Simulation summary

* ZrHf2Mg (P4mm), (110) facet, slab thickness = 6.6 Å: DFT-r2SCAN work function 3.71 eV